Calculated properties

Formula, System, Method, Remark, "r‡(Cl-Cl), bond cleaved in the reaction [Å]", Minimum possible magnitude of the TS imaginary frequency [cm⁻¹]
clean Au(111) slab, "etch step Cl2(g) → Cl (on 2 Au) + Cl (on 3 Au) (Cl2 breaking its Cl-Cl bond), 1.16 nm² cell", r2SCAN+rVV10, a structure isn't fully relaxed, 2.40, 20